At the r2SCAN level, tetragonal HfZrO4 in I41md shows a bulk elastic modulus of 194 GPa. According to r2SCAN, Ag6Zn2Ga3 in R-3m has a real dielectric function ε1(633 nm) of -27 and an ε″(633 nm) of 12.